{"formula": "free-standing ZrO2 slab (parent phase: monoclinic P21/c, orientation: (-111), cation layers: 6)", "case": "no surface passivation, Sr incorporated on Zr sites of the second cation layer from the top, 1 per 44 Å² cell along with 1 oxygen vacancy", "xc": "r2SCAN on r2SCAN+rVV10 geometries", "remark": "not checked against measurements; includes a move of the O vacancy to the surface", "solution energy relative to rock-salt SrO and monoclinic ZrO2 [eV per Sr]": 0.752, "change in vacuum-level offset upon doping (face nearer the dopants minus far face) [eV]": -0.62}
{"formula": "vacuum-separated Hf0.5Zr0.5O2 (001) slab containing 6 cation planes and constructed from the antipolar orthorhombic structure (space group Pbca)", "case": "Miller indices for a 10.0 × 5.2 × 5.1 Å cell, alternating Hf and Zr planes, unpassivated, 1 Sr_Hf + 1 V_O per 53 Å² cell, dopants in the surface cation layer", "xc": "PBEsol on r2SCAN+rVV10 geometries", "remark": "not checked against measurements", "solution energy relative to rock-salt SrO and monoclinic HfO2 [eV per Sr]": -1.218, "change in vacuum-level offset upon doping (face nearer the dopants minus far face) [eV]": -0.67}
{"formula": "free-standing (101)-oriented anatase TiO2 film (I41/amd, 6 cation layers thick)", "case": "2×1 surface cell, unpassivated surfaces, 1 Sr_Ti and 1 V_O per 39 Å² supercell, dopants in the central layers of the slab", "xc": "one-shot HSE06 on r2SCAN+rVV10 orbitals and geometries", "remark": "not checked against measurements", "solution energy (taking up rock-salt SrO and giving off rutile TiO2) [eV per Sr]": 1.474}